r2SCAN meta-GGA gives a (100) slab of CoTe₃ (cobalt telluride) in Im3̄ (slab: large) a DFT-r2SCAN adsorption energy of atomic hydrogen of 0.32 eV.